DFT results

Calculations on the reaction RuH2(PF3)4* → RuH2(PF3)3* + PF3* on Al-terminated RuAl(100) precovered with 1.9 CH3CH(CH2)CH3 per nm² (1.61 nm² cell) with rev-vdW-DF2 (remark: further bonds break past the saddle) yield a ruthenium-phosphorus distance in the activated complex (bond being broken) of 2.61 Å, a ν_imag of the transition state (magnitude, slab frozen) of 142 cm^-1, a net Bader charge of the adsorbate at the transition state of -1.00 e and a ZPE correction to Ea,fwd of -0.10 eV.